First-principles data

Al₃InP₃As (space group Pmm2, No. 25) was studied in AFQMC, where its cohesive energy per atom equals 3.984 eV/atom.
ScVO3 (space group R3c) was studied in PBEsol+U, where its largest on-site spin moment equals 1.887 μB.
Within DFT (PBEsol), SnSi₄Ge₂C (space group Pm, No. 6) (ε_biax = +2% in the (001) plane) is found to have a density of electronic states g(E) within roughly 0.2 eV on either side of the Fermi level of 0.129 states/eV per atom, a strain-induced change in total energy of 8.008 meV/atom and an avg. in-plane stress (+ = tension) of 3.362 GPa.
LaAgGa₂Al (space group Imm2, No. 44) was studied in DFT (PBEsol) (remark: without LO-TO splitting), where its top zone-centre optical mode equals 277 1/cm.
Within r2SCAN meta-GGA, 3C-SiC (space group F-43m, No. 216) (ε_biax = -0.5% in the (111) plane) is found to have a lattice parameter a of 4.342 Å, a mass per unit volume of 3.254 g/cm^3, a ⟨d_NN⟩ of 1.879 Å, a distance from silicon to the closest atom in its first coordination shell of 1.879 Å, a distance from silicon to the furthest atom in its first coordination sphere of 1.885 Å and a (111) out-of-plane strain of 0.088 %. Measurements on unstrained SiC (zincblende, F-43m) find a = 4.37 Å. Measurements on unstrained SiC (β, face-centered cubic, F-43m) find a density of 3.22 g/cm³ (X-ray density).
HfZrTa₂Si₂ (space group I4mm, No. 107) was studied in PET-MAD-S 1.6 (machine-learned potential), where its heat of formation equals -0.73 eV/atom.
Within DFT (PBEsol), ZnCdHfO₄ (space group Amm2, No. 38) is found to have a highest Γ-point phonon frequency of the simulation cell of 712.3 1/cm.
Within EAM (force field), MgTiPtCu (space group F-43m, No. 216) is found to have a bulk modulus K of 125 GPa.
Hf₃ZrC₂N₂ (space group Pmm2, No. 25) was studied in DFT (PBEsol), where its heat of formation equals -1.50 eV/atom.
Within PET-OMat-S (machine-learned potential), Heusler NbNi2Ga (space group Fm-3m) is found to have a mean atomic volume of 13.4 A^3/atom.
Within HSE03, La₆Al₃GaGe₂ (space group C2, No. 5) is found to have a mean atomic volume of 28.4 A^3/atom.
In₆AlP₇ (space group R3m, No. 160) was studied in DFT (PBEsol) (remark: doubtful), where its static ε_r equals 13.6.
Within PBEsol+SOC, Ca₂Rh₃Mg (space group R-3m, No. 166) is found to have a density of electronic states g(E) within roughly 0.2 eV on either side of the Fermi level of 0.819 states/eV per atom.
FeRu₂Co₃Ga₆ (space group C2/m, No. 12) was studied in r2SCAN meta-GGA, where its heat of formation equals -0.18 eV/atom.
Within r2SCAN+SOC, Ti₅Sn (space group Cmmm, No. 65) is found to have a density of electronic states g(E) within roughly 0.2 eV on either side of the Fermi level of 1.073 states/eV per atom.
Hf₂WCu (space group P4/mmm, No. 123) (at the lattice parameters of Ti₂WCu) was studied in r2SCAN meta-GGA, where its ⟨d_NN⟩ equals 2.699 Å and its average Hf-site bond length (14 nearest neighbors) equals 2.886 Å.
zinc-blende AlP (space group F-43m) (+0.5% biaxial strain in the (110) plane) was studied in PBEsol on HSE06 bands + SOC, where its one-third of the trace of the electron mobility tensor at 300 K equals 533.9 cm²/(V s), its electron mobility μ_n (avg. in strained plane, T = 300 K) equals 556.3 cm²/(V s), its electron mobility perpendicular to the strained plane at 300 K equals 488.9 cm²/(V s), its orientation-averaged mobility of holes at 300 K equals 137.6 cm²/(V s), its average hole drift mobility in the plane of strain at 300 K equals 81.09 cm²/(V s) and its hole mobility perpendicular to the strained plane at 300 K equals 250.5 cm²/(V s). In the lab, unstrained AlP (zincblende, F-43m) shows an electron mobility of 80 cm²/(V s) (300 K, intrinsic).
Cs2GeCl4Br2 (space group I4/mmm) was studied in HSE06 hybrid DFT, where its heat of formation equals -1.44 eV/atom.
Within DFT (PBEsol), Ta2W3Ge (space group R-3m) is found to have an electron-phonon resistivity at 300 K of 21.6 μΩ-cm.
Within HSE06 hybrid DFT, ScMnAsO (space group P4/nmm, No. 129) (ε_biax = +1% in the (001) plane) is found to have a computed bandgap energy of 0.00 eV.
Within DFT (PBEsol), Hf2ZrTiSi2 (space group Fmm2) is found to have an electron-phonon resistivity at 300 K of 24.1 μΩ-cm.
Sc5Nb2O12 (space group C2/m) was studied in HSE06 hybrid DFT, where its mean atomic volume equals 11.5 A^3/atom.
Within r2SCAN meta-GGA, Y₂Rh₆BC (space group Fm-3m, No. 225) is found to have a bulk modulus K of 204 GPa.
Within MACE-MPA-0+D3(BJ) (machine-learned potential), BaZn2O3 (space group Immm) is found to have a mean atomic volume of 13.6 A^3/atom.
Nb₃Ru (space group P4/mmm, No. 123) was studied in PET-OMAD-S (machine-learned potential), where its G_Hill equals 57.76 GPa, its VRH Young's modulus equals 157.2 GPa, its C11 equals 278.2 GPa, its C12 equals 161.9 GPa, its C13 equals 125.4 GPa and its C33 equals 308.3 GPa.
Cs₂PdH₄ (space group P4₂/mnm, No. 136) (+3.6% [001] uniaxial strain) was studied in r2SCAN+D3(BJ)-ATM, where its lowest zone-center optical phonon frequency (negative if imaginary) equals 32.76 1/cm, its mean electronic dielectric constant ε_∞ equals 2.800, its orientationally averaged refractive index in the long-wavelength limit equals 1.673 and its n_e − n_o equals 0.020.
Ba₂Nb₂O₇ (space group C2/m, No. 12) (+1.5% [010] uniaxial strain) was studied in DFT (PBEsol) (remark: without LO-TO splitting), where its top zone-centre optical mode equals 881 1/cm.
Within LAK, NaLiSeO4 (space group F-43m) is found to have a computed bandgap energy of 3.84 eV.
AgCd₂InS₄ (space group I-42m, No. 121) (at the lattice parameters of AgZn₂InS₄) was studied in r2SCAN+D3(BJ), where its computed bandgap energy equals 1.42 eV.
Within r2SCAN meta-GGA, GeTiO₄ (space group Cc, No. 9) is found to have a mass per unit volume of 2.519 g/cm^3, a ⟨d_NN⟩ of 1.746 Å, a lattice parameter a of 5.632 Å, a b-axis length of 9.471 Å, a length of lattice vector c of 9.126 Å and a β (conventional cell) of 92.28 deg.
Within HSE06 hybrid DFT, tetragonal SrC₂ (-4.5% (001) biaxial strain, out-of-plane dimension fixed) is found to have a computed direct gap E_g,dir of 3.535 eV, a strain-induced change in total energy of 33.28 meV/atom and an avg. in-plane stress (+ = tension) of -6.961 GPa.
GeSbSe₃ (space group R3m, No. 160) (at the lattice parameters of GeSbTe₃) was studied in rVV10, where its ⟨d_NN⟩ equals 2.853 Å and its average distance from the Se site to its first coordination shell equals 2.945 Å.